Simulation summary

Calculations on N on O's site near the interface of amorphous SiO2 on amorphous InGaZnO4 (0.8 Å into the amorphous InGaZnO4 from interface 1, at a site bonded to 1 Ga + 1 In + 1 Si) with TASK (remark: one site in one model; a metastable level in HSE06; the glass itself may hold the carrier; includes a wider rearrangement of the stack; the same calculation in HSE06 missed its lab check) yield an E(+1/0) − EV, with EV of amorphous InGaZnO₄ of 0.54 eV.
With r²SCAN, we obtain for N substituting for O near the a-Al₂O₃/a-InGaZnO₄ interface (within non-crystalline InGaZnO₄, 6.6 Å from interface no. 2) (remark: one site in one model; one charge is only metastable; the glass itself may hold the carrier; includes a wider rearrangement of the stack; an unsure charge correction; the same calculation in HSE06 missed its lab check) an E(+4/+3) − EV, with EV of amorphous InGaZnO₄ of 1.77 eV.
Calculations on C_O + H near the interface of amorphous HfO₂ on amorphous InGaZnO₄ (within non-crystalline InGaZnO₄, 0.9 Å from interface no. 1) with HISS (remark: one site in one model; a metastable level in HSE06; the glass itself may hold the carrier; includes a wider rearrangement of the stack; the same calculation in HSE06 missed its lab check) yield an E(+2/+1) − EV, with EV of amorphous InGaZnO₄ of 3.40 eV and an E(0/-1) − EV, with EV of amorphous InGaZnO₄ of 3.36 eV.